{"formula": "W-Ru-Cu compound W2Ru5Cu", "sg": "#38", "xc": "vdW-DF3-opt2", "calculated bandgap energy [eV]": 0.00}
{"formula": "ordered Ge0.5Si0.5O2", "sg": "#5", "xc": "LDA", "calculated bandgap energy [eV]": 4.21}
{"formula": "Li2HPS4", "sg": "P1", "case": "-2% uniaxial strain along [100]", "xc": "HSE", "calculated bandgap energy [eV]": 3.69}
{"formula": "1T-hafnium(IV) telluride", "case": "sheared by +0.75% between the [1-100] and [11-20] axes", "xc": "HSE06+D3(BJ)", "calculated bandgap energy [eV]": 0.00}
{"formula": "MgCa2ZnO4", "sg": "Pmm2", "xc": "MGGAC", "calculated bandgap energy [eV]": 2.28}
{"formula": "W2Mo2SeTe7", "sg": "#156", "xc": "HSEsol", "calculated bandgap energy [eV]": 0.83}
{"formula": "caesium uranate", "sg": "#65", "case": "uniaxial strain ∥ [100]: +2%", "xc": "HSE", "calculated bandgap energy [eV]": 3.92}
{"formula": "ordered Sc0.5Ga0.5N", "sg": "#164", "case": "keeping the InGaN2 lattice", "xc": "HSE", "calculated bandgap energy [eV]": 1.52}
{"formula": "CaMg2Ru", "sg": "Cmcm", "xc": "HSE", "calculated bandgap energy [eV]": 0.00}
{"formula": "Cu2HgSiSeTe3", "sg": "#8", "xc": "r²SCAN", "calculated bandgap energy [eV]": 0.15}
{"formula": "Ti-Ru-Au compound Ti4RuAu", "sg": "#123", "xc": "LDA", "calculated bandgap energy [eV]": 0.00}
{"formula": "SrMnCl4 (strontium manganese chloride)", "sg": "#10", "case": "magnetic ordering: UUD", "xc": "WC", "calculated bandgap energy [eV]": 2.25}